Computed values

ωB97X-D3(BJ) gives gaseous GaH2(NEt2) (name: (diethylamido)dihydridogallium) a ZPVE of 4.184 eV.
DD-PBE0 predicts that an O vacancy holding two H in amorphous In-Ga-Zn oxide (In:Ga:Zn = 2:1:2) (mean over sites, E_F = E_CBM, vs. ½O₂ and ½H₂) (remark: a learned potential made the glass; not checked against measurements) has an E_form, charge state +2 of 3.07 eV and an E_form, charge state 0 of 3.87 eV.
PBEsol gives Pd₄S [#114] (at the r2SCAN equilibrium geometry) a ballistic conductance per unit area across the (001) plane of 0.246 ×10¹⁵ S/m², a ballistic conductance per unit area across the (100) plane of 0.375 ×10¹⁵ S/m², a ballistic conductance per unit area across the (110) plane of 0.393 ×10¹⁵ S/m², a ballistic conductance per unit area across the (101) plane of 0.345 ×10¹⁵ S/m² and a ballistic conductance per unit area across the (111) plane of 0.365 ×10¹⁵ S/m².
binary-encounter-Bethe (BEB) theory on Hartree-Fock orbitals with an ωB97M-V threshold gives gaseous thd (name: the neutral radical of the 2,2,6,6-tetramethyl-3,5-heptanedionato ligand) a peak electron-impact total ionization cross section (TICS) of 27.5 Å².
r²SCAN+rVV10 predicts that the reaction O-GaMe2* + H2O → O-GaMe(OH)* + CH4 (co-reactant's ligand exchange; following O-H* + GaMe3 → O-GaMe2* + CH4; the grafted Ga is bonded to two O of the surface) on amorphous InGaZnO₄ with 6.9 OH groups per square nanometer (1.16 nm² surface cell) (remark: not checked against measurements; one patch of a glass that a learned potential made; other bonds change too) has an energy of reaction between isolated reactants and isolated products of -0.86 eV, an E_rxn with the gaseous product still adsorbed, relative to the separated reactants of -1.09 eV and a desorption energy of the gaseous product of 0.23 eV.
rev-vdW-DF2 gives the decomposition of surface-bound CH₃NCH to surface-bound CH₃N and CH on aluminum-terminated Al₃Ta(110) (remark: not checked against measurements) a ΔE_r (each adsorbed species calculated separately) of -0.66 eV.
transition-state theory on ωB97M(2)//PBE0-D3(BJ) predicts that the gas-phase reaction V(NMe2)4 + NH3 → V(NH2)(NMe2)3 + HNMe2 (remark: not checked against measurements; the barrier from the reactants' complex may be much higher) has a log10(k′/s⁻¹), with k′ the pseudo-first-order rate constant at 100 Pa co-reactant and 200 °C of -5.6, a log10(k′/s⁻¹), with k′ the pseudo-first-order rate constant at 100 Pa co-reactant and 300 °C of -4.2 and a log10(k′/s⁻¹), with k′ the pseudo-first-order rate constant at 100 Pa co-reactant and 400 °C of -3.2.
r2SCAN predicts that an O atom (of a hydroxyl; neighbours Ga at 1.93 Å (which has 4 O), In at 2.28 Å (6 O); H at 1.010 Å; 1.01 Å from the defect) at interstitial H (charge +1; as a hydroxyl; nearest metals Ga at 2.4 Å, In at 2.7 Å, Ga at 2.8 Å, In at 2.8 Å and In at 2.8 Å) in a-InGaZnO (In:Ga:Zn = 4:2:3) (remark: such values missed their lab check; a learned potential made the glass; the sign means little, as η is near 1) has an oxygen-17 quadrupolar coupling C_Q of -4.02 MHz and an asymmetry parameter η of the electric field gradient tensor of 0.96.
HSE06 predicts that Rh replacing Al in alpha-Al₂O₃ (N↑ − N↓ equivalent to 2 μB at q = +2 and 1 μB at q = +1) (remark: such energies were too low in their lab check) has a photon energy of vertical emission on electron capture at charge +2, if radiative of 6.81 eV and an E_opt (vertical), hole photoionization to the valence band from charge +2 of 1.31 eV.
r²SCAN+rVV10 gives the P21/c monoclinic phase of ZrO₂ with Mg dopants at 6.25% of cation sites and charge-neutralizing O vacancies at 3.12% of sites (-2% biaxial strain relative to the polar phase's (001) plane, lowest-energy orientation for this phase, one Zr₃₀Mg₂O₆₂ SQS cell) an ECN of Mg of 5.8, an average length of bonds to Mg of 2.093 Å, an ECN of Zr of 6.5, an average length of bonds to Zr of 2.116 Å, an ECN of O of 3.4 and an average length of bonds to O of 2.116 Å.
r²SCAN+rVV10 gives the reaction WF5* → WF4* + F* (further dissociation; following WF6 → WF5* + F*; the grafted W is bonded to four Mo of the surface) on Mo(110) clean surface (1.12 nm² surface cell) (remark: not checked against measurements) an energy of reaction of -0.63 eV.
r²SCAN+rVV10//rev-vdW-DF2 gives splitting of chemisorbed CH₂C into adsorbed CHC and a hydrogen adatom on Si-terminated NbSi₂(10-12) (remark: the same calculation in rev-vdW-DF2 missed its lab check) an activation energy (E_a) relative to the adsorbed reactant state of 0.75 eV.